Computed values

Calculations on Re incorporated on the Al sublattice in corundum (Al2O3) (charge +2, spin 1, about C1 symmetry, nucleus: Re with 6 O at 1.88 to 2.00 Å, part of the defect and with the most spin) with HSE06 (remark: transition-metal guests' couplings missed their lab check; the orbital term is left out, and may be large) yield an anisotropic ¹⁸⁷Re hyperfine constant b (A∥ = a + 2b) of 112 MHz. With PBEsol on HSE06 geometries, we obtain for Re on Si's site in alpha-quartz SiO2 (P3221) (charge +2, spin 1/2, about C2 symmetry, nucleus: Re with 4 O at 1.77 Å, part of the defect and with the most spin) (remark: transition-metal guests' couplings missed their lab check; the orbital term is left out, and may be large) an anisotropic ¹⁸⁷Re hyperfine constant b (A∥ = a + 2b) of 194 MHz.